anatase TiO2 with 1 Nd for Ti and 1 Ta for Ti in 16 formula units, lowest arrangement found, stress-free, space group P1; r²SCAN+rVV10 (remark: not checked against measurements); effective coordination number of Nd 5.8; largest displacement of Nd from its ideal site 0.10 Å; mean bond length of Ta 1.979 Å; shortest bond of Ta 1.942 Å; effective coordination number of Ta 5.9; largest displacement of Ta from its ideal site 0.03 Å
CaTiO₃ perovskite (2 Nd_Ca + 1 Ca vacancy per 8 f.u.), lowest arrangement found, stress-free, space group Pmm2; r²SCAN+rVV10 (remark: not checked against measurements); effective coordination number of Nd 10.0; largest displacement of Nd from its ideal site 0.26 Å; mean bond length of Ti 1.939 Å; shortest bond of Ti 1.832 Å; effective coordination number of Ti 5.6; largest displacement of Ti from its ideal site 0.18 Å
P21/c monoclinic phase of ZrO₂ with Nd dopants at 6.25% of cation sites and charge-neutralizing O vacancies at 1.56% of sites, clamped to the polar phase's (001) plane at -2% biaxial strain, in its own lowest orientation, one quasi-random Zr30Nd2O63 cell; r²SCAN+rVV10; effective coordination number of Nd 6.1; mean bond length of Nd 2.309 Å; effective coordination number of Zr 6.6; mean bond length of Zr 2.124 Å; effective coordination number of O 3.3; mean bond length of O 2.128 Å